{"compound": "SrCu2F6", "space_group": "Fmmm, No. 69", "method": "DFT (r2SCAN)", "largest atomic moment [μB]": 0.74, "magnetisation [T]": 0.00, "lead of parallel spins over the best other order [meV per magnetic atom]": -75}
{"compound": "Mg3VO4", "space_group": "Pm-3m, No. 221", "method": "DFT (r2SCAN)", "density [g/cm³]": 4.10, "energy above competing phases [meV/atom]": 31, "cohesive energy [eV/atom]": 5.41}